Calculated properties

[r2SCAN] InMo3Se3 (P63/m): electronic density of states at the Fermi level N(EF) = 0.017 per eV per atom